Calculated properties

Formula	Space group	System	Functional	Result	experimental value
Zn3SSeTe	Imm2, no. 44	-	GGA-PBEsol	a 4.035 angstrom; lattice parameter b 4.036 angstrom; unit cell dimension c 16.97 angstrom; ρ_calc 5.224 g/cm^3; mean NN distance 2.431 angstrom	-
alpha-Sn2P2O7	P21/c	-1.5% biaxial strain in the (001) plane	GGA-PBEsol	a 5.126 angstrom; lattice parameter b 9.563 angstrom; unit cell dimension c 7.278 angstrom; ρ_calc 4.207 g/cm^3; mean NN distance 1.636 angstrom; minimum first-shell distance around Sn 2.105 angstrom	unstrained Sn2P2O7 (phase not stated): density 4.009 g/cm³ (amorphous powder)